According to r2SCAN+rVV10, Gd-doped tetragonal (P42/nmc) Hf0.5Zr0.5O2 with Gd on 6.25% of cation sites and compensating vacancies on 1.56% of O sites (on a (111) polar-phase template at -2% epitaxial strain, in its own energetically favored orientation, one Hf15Zr15Gd2O63 quasirandom configuration) (remark: the tetragonal cell is distorted, and is tetragonal only on average) has an average Bader charge of Gd of 2.22 e, an average Bader charge of Hf of 2.72 e, an average Bader charge of Zr of 2.69 e and an average Bader charge of O of -1.36 e.